First-principles data

| compound | symmetry | system | theory | E_strain [meV atom⁻¹] | direction-averaged in-plane stress σip (positive for tension) [GPa] |
|---|---|---|---|---|---|
| ZnGaInO4 | R3m | biaxially strained by +0.5% in the (10-10) plane | r²SCAN | 0.409 | 1.222 |